Simulation summary

formula	symmetry	theory	incompressibility [GPa]
MgAg4Zn4	I4/mmm	r2SCAN	94